DFT results

Compound; Symmetry; Case; Method; Remark; Result
Li5CuO4; C2/m; -; MACE-MPA-0 (machine-learned potential); -; energy of formation -1.7 eV/atom
LaBiO3; R-3; at 2 GPa; HSE06; -; computed smallest direct gap 3.960 eV
NiCu2In4; R-3m; -; r2SCAN; -; volume 19 Å³/atom
TaAu2; I4/mmm; -; HSE06; doubtful: the cell is unstable against strain in DFT; "elastic constant C11 178.5 GPa; elastic constant C12 239.3 GPa; elastic constant C13 197.0 GPa; elastic constant C33 206.3 GPa; elastic constant C44 93.85 GPa"